{"compound": "tetragonal PtCs2F4Cl2(100)", "space_group": "No. 139", "system": "film thickness 3.5 Å", "method": "HSE06", "ionization potential [eV]": 7.5}